DFT results

With rev-vdW-DF2, we obtain for Rh(acac)(CO)2 adsorbed on Rh(111) precovered with 5.1 H per nm² (1.57 nm² cell, acac: acetylacetonate) a shortest bond from adsorbate Rh to surface Rh of 2.53 Å, a shortest bond from adsorbate C to surface Rh of 1.94 Å, a longest C-C bond length within the adsorbate of 1.50 Å, a longest Rh-O bond length within the adsorbate of 2.13 Å, a longest C-O bond length within the adsorbate of 1.27 Å and a longest Rh-C bond length within the adsorbate of 2.04 Å. With RPBE//rev-vdW-DF2, we obtain for Ir(211) with adsorbed Ir(CH₂CHCH₂) (remark: the same calculation in rev-vdW-DF2 missed its lab check) a formation energy (against Ir(s), CH4(g) and H2(g)) of 2.46 eV. With ωB97M-V/SMD//B3LYP-D4 with 12 explicit outer waters, we obtain for the aqueous equilibrium [CdF3(H2O)3]⁻ ⇌ [CdF3(OH)(H2O)2]²⁻ + H⁺ (remark: this method missed its lab check; the method's mean absolute error on like measurements is 1.6 log units) a pKa at 25 °C of 12.6 and a standard Gibbs energy of reaction at 25 °C of 71.9 kJ/mol. With HSE06-D3(BJ)//r2SCAN+rVV10, we obtain for the reaction Ru(tmm)(CO)3 → Ru(tmm)(CO)2* + CO (Ru(tmm)(CO)3 = tricarbonyl(trimethylenemethane)ruthenium) at a full inhibitor layer of acetylacetone (enol) (bound by Hacac + OH* → C5H7O2* + H2O; 3.3 per nm²), less one molecule per cell, on amorphous HfO₂ surface bearing 6.7 OH groups per nm² (1.19 nm² cell) (remark: not checked against measurements; one patch of a glass that a learned potential made) a reaction energy (from the separated reactants to the adsorbed products) of 1.26 eV and a reaction energy (from the separated reactants to the separated products) of 1.08 eV. With r2SCAN+rVV10, we obtain for dicobalt hexacarbonyl tert-butylacetylene adsorbed on bare Cu(111) (coverage 0.67 per nm², intact) (remark: partly dissociated, with a bond stretched by over 18%) a deformation energy of the surface of 0.38 eV, a deformation energy of the adsorbate of 5.89 eV, an interaction energy of the deformed adsorbate and surface of -8.50 eV and a nonlocal dispersion term of the adsorption energy of -1.41 eV. With r2SCAN meta-GGA, we obtain for an O atom (bonded to 2 In and 1 Zn; 3.97 Å from the defect) at interstitial H (charge -1; as a hydroxyl; nearest metals In at 2.5 Å, Zn at 2.6 Å, In at 2.7 Å, In at 2.7 Å and In at 3.0 Å) in amorphous In-Ga-Zn-O (In:Ga:Zn = 4:1:1) (remark: not checked against measurements; a learned potential made the glass; it may ionize in a larger cell; metals trap two of the electrons, and in HSE06 such forms are almost never as stable as charge +1; without the cell's charged background, about 0.2 eV higher per unit of positive charge; with the core hole its sign may differ) an initial-state O 1s binding-energy shift (relative to its element's mean in the defect-free film) of -0.48 eV and an initial-state O 1s binding-energy shift (relative to the same atom without the defect) of -0.12 eV. With r2SCAN on HSE06 geometries, we obtain for the point defect Oᵢ in β-silicon nitride in P6₃/m, #176 (charge -1, spin 1/2, about Cs symmetry, nucleus: N with 3 Si at 1.72 to 1.79 Å, 2.18 Å from the atom with the most spin) (remark: this charge is never the stable one) a quadrupole coupling eQVzz/h of ¹⁴N of -1.28 MHz and a net spin on the atom (in its Voronoi cell) of 0.197 electrons. Calculations on an In atom (neighbours O at 2.15, 2.16, 2.20, 2.26 and 2.27 Å; H at 1.78 Å; nearest metal Ga at 3.13 Å; 1.78 Å from the defect) at interstitial H (charge -1; as H on metal; nearest metals In at 1.8 Å, Zn at 1.8 Å, In at 2.8 Å, Zn at 2.8 Å and Zn at 3.0 Å) in amorphous In-Ga-Zn oxide (In:Ga:Zn = 3:1:2) with LAK ΔSCF on r2SCAN geometries (remark: not checked against measurements; a learned potential made the glass; usually not the lowest form at this charge; includes a lasting rearrangement of the glass; without the cell's charged background, about 0.2 eV higher per unit of positive charge) yield a core-level In 3d binding-energy shift (relative to its element's mean in the defect-free film) of -0.20 eV. With RPBE on rescaled rev-vdW-DF2 geometries, we obtain for Ta in place of one W atom 1.2 Å below the Si-terminated tetragonal WSi2(112) surface (remark: the same calculation in rev-vdW-DF2 missed its lab check on pure metals) a substitution energy (Ta taken from solid Ta, W returned to solid W) of -0.25 eV and a segregation energy (from the like site 5.1 Å deep, negative if this site is favored) of -0.19 eV. Calculations on the etch step (*Si)2(*SiH)Si(CH3) + H2O(g) → (*Si)2Si(CH3)(OH) + *SiH2 (H2O breaking the Si-Si dimer bond) on Si(100)(2×1) with two H atoms per dimer (one on each Si) (1.18 nm² cell) with r2SCAN+rVV10 (remark: its k-points omit Γ, so the gap may be too wide) yield a highest occupied level of the slab (before the step, relative to vacuum) of -5.09 eV and a lowest unoccupied level of the slab (before the step, relative to vacuum) of -3.41 eV. Calculations on the gas-phase ion-pair formation e⁻ + InCl3(CO) → InCl3⁻ + CO⁺ + e⁻ with CCSD(T)//ωB97X-D3(BJ) (remark: not checked against measurements) yield a thermochemical threshold energy at 0 K of 11.94 eV. Calculations on an In atom (bonded to 6 O; to 5 O without the defect; 3.30 Å from the defect) at interstitial H (charge -1; as H on metal; nearest metals In at 1.9 Å, In at 1.9 Å, In at 2.8 Å, In at 3.0 Å and In at 3.3 Å) in amorphous ternary oxide containing indium and gallium in a mole ratio of 2 to 1 with r2SCAN meta-GGA (remark: not checked against measurements; a learned potential made the glass; usually not the lowest form at this charge; includes a lasting rearrangement of the glass; without the cell's charged background, about 0.2 eV higher per unit of positive charge; with the core hole its sign may differ) yield an initial-state In 1s binding-energy shift (relative to its element's mean in the defect-free film) of -0.36 eV and an initial-state In 1s binding-energy shift (relative to the same atom without the defect) of -0.42 eV. Calculations on a Ga atom (bonded to 4 O; 2.93 Å from the defect) at interstitial H (charge +1; as a hydroxyl; nearest metals Ga at 2.3 Å, Zn at 2.6 Å, Zn at 2.7 Å, Ga at 2.9 Å and In at 3.1 Å) in amorphous InGaZnO₄ with a low mass density of 5.53 g cm⁻³ with r2SCAN meta-GGA (remark: such values missed their lab check; a learned potential made the glass; the sign means little, as η is near 1) yield a quadrupole coupling C_Q of ⁷¹Ga of -10.8 MHz and a field-gradient asymmetry η of 0.91. Calculations on an In atom (bonded to 6 O at 2.09 to 2.25 Å) in amorphous ternary oxide containing indium and zinc in a mole ratio of 1 to 5 (defect-free, quenched sample 1) with HSE06 on r2SCAN geometries (remark: such values missed their lab check, which had only other elements; a learned potential made the glass) yield a quadrupole coupling C_Q of ¹¹⁵In of -87 MHz. With r2SCAN meta-GGA, we obtain for Ge on Si's site at the stacking fault on (0001) in TaSi2 in P6222 (with a shift of 1/6[2-1-10]) a Bader charge of Ge (on the site nearest the fault plane) of -0.51 e, a distance from Ge to its nearest atom (on the site nearest the fault plane) of 2.593 Å, a Bader charge of Ge (far from the fault) of -0.53 e, a distance from Ge to its nearest atom (far from the fault) of 2.593 Å and a relaxation volume (far from the fault) of 2.3 Å³. Calculations on three-step thermal ALD of MoSi₂ with MoCl₄, SiHCl₃ and H₂ pulses, in that order, on Si-terminated tetragonal MoSi₂(112) (doses: 10 Pa for 2 s then 100 Pa for 10 s then 100 Pa for 10 s, with 5 s purges) with a mean-field microkinetic model on r2SCAN+rVV10//rev-vdW-DF2 (worse than guessing on published processes) (remark: this model missed its lab check; some by-products' volatility is assumed; no growth of MoSi2; that may be false, as this functional puts deposition too far uphill; not yet steady) yield a net Mo growth per cycle (300 °C) of 0.012 atoms/nm² and a net Si growth per cycle (300 °C) of -0.0077 atoms/nm². Calculations on O interstitial in a stack of amorphous ZrO₂ between two TiN(001) electrodes (1.9 Å from the electrode's outer plane at interface 1, 8.6×10¹³ per cm²) with LAK (remark: one site in one model; includes another atom's leaving its site; includes a wider rearrangement of the stack; not checked against measurements) yield a formation energy at the electrode's Fermi level (against O2 molecules) of -6.06 eV. With rev-vdW-DF2, we obtain for W_3 cluster on monolayer WS₂ (unreacted with the surface) (remark: the same calculation in r2SCAN+rVV10 missed its lab check; rests on an intact structure that is metastable against reacting with the surface; the flat form isn't level) an energy of the heaped or upright form less the flat-lying form of -0.02 eV. With ωB97M-V//ωB97X-D3(BJ), we obtain for the gas-phase ion-pair formation e⁻ + NEt3 → CH3CHN(CH2CH3)2⁺ + H⁻ + e⁻ (parent molecule: triethylamine) (remark: not checked against measurements) a thermochemical threshold energy at 0 K of 7.89 eV. Calculations on a C atom (bonded to H and 2 C, and to 2 Ru of the surface) of intact adsorbed (benzene)(1,3-cyclohexadiene)ruthenium on pristine ruthenium (0001) substrate (coverage 0.99 per nm²) with PBEsol ΔSCF on r2SCAN+rVV10 geometries (remark: its lab check passed, but had no case like this; partly dissociated, with a bond stretched by over 18%; at best metastable, as a reacted form is lower) yield a core-level C 1s binding energy (from the Fermi level, calibrated to one measured line) of 284.79 eV. Calculations on the gas-phase ion-pair formation e⁻ + Ru(EtCp)(CO)2 → Ru(EtCp)(CO)⁻ + CO⁺ + e⁻ with r2SCAN-D4//ωB97X-D3(BJ) (remark: not checked against measurements) yield a thermochemical threshold energy at 0 K of 15.12 eV. Calculations on gaseous SiHEt3 with PBE0-D3(BJ) yield a Si-H distance (centre to ligand) of 1.497 Å, a Si-C distance (centre to ligand) of 1.881 Å, an intrinsic atomic orbital charge on the central Si of 0.98 e and a Bader charge on the central Si of 2.78 e. With CCSD(T)//ωB97X-D3(BJ), we obtain for the gas-phase dissociation TaCl(OMe) → Ta(OMe) + Cl (remark: not checked against measurements; a ground state's spin is unsure; spin-contaminated) a bond dissociation energy at 0 K of 5.30 eV. With r2SCAN-D4//ωB97X-D3(BJ), we obtain for the gas-phase dissociative ionization e⁻ + ZnMe(iBu) → Zn(iBu) + CH3⁺ + 2 e⁻ (remark: not checked against measurements) a thermochemical threshold energy at 0 K of 13.03 eV.